Task: estimate the DFT-r2SCAN result for NaGa(TeO₃)₂ (Pbca, No. 61).
Answer: calculated least direct gap 3.60 eV and calculated band gap with spin-orbit coupling 3.56 eV

Q: What does DFT-HSE06 give for TiTcRuSb (F-43m, No. 216)?
A: The calculated least direct gap is 1.17 eV, the calculated band gap with spin-orbit coupling is 0.67 eV and the calculated least direct gap with spin-orbit coupling is 1.17 eV.

Task: estimate the DFT-HSE06 result for Li8Sb2Po (Immm).
Answer: calculated least direct gap 1.42 eV, calculated band gap with spin-orbit coupling 1.12 eV and calculated least direct gap with spin-orbit coupling 1.41 eV

Q: What does DFT-HSE06 give for LiTa₃Rh₄Sb₄ (I-42m, No. 121)?
A: The calculated least direct gap is 1.75 eV, the calculated band gap with spin-orbit coupling is 1.15 eV and the calculated least direct gap with spin-orbit coupling is 1.67 eV.

Q: What does GW (G0W0@r2SCAN) give for BaSbO₂Cl (Cmcm, No. 63)?
A: The calculated least direct gap is 4.85 eV, the quasiparticle weight at valence top is 0.79, the quasiparticle weight at conduction bottom is 0.83, the calculated band gap with spin-orbit coupling is 4.83 eV and the calculated least direct gap with spin-orbit coupling is 4.84 eV.

Task: estimate the DFT-HSE06 result for TiF₄ (Pnma, No. 62).
Answer: calculated least direct gap 6.46 eV and calculated band gap with spin-orbit coupling 6.46 eV

Q: What does DFT-HSE06 give for EuUO₄ (R-3m, No. 166)?
A: The calculated least direct gap is 0.76 eV.

Task: estimate the DFT-HSE06 result for CsLaSnSe3 (P21/m).
Answer: calculated least direct gap 1.58 eV, calculated band gap with spin-orbit coupling 1.48 eV and calculated least direct gap with spin-orbit coupling 1.54 eV